Q: What does r2SCAN give for CrMo₅Si₂ (P4̄m2) (remark: doubtful: it includes the strain energy of another functional's geometry)?
A: The mixing energy relative to Cr₃Si and Mo₃Si in the Pm3̄n structure is 36.88 meV atom⁻¹.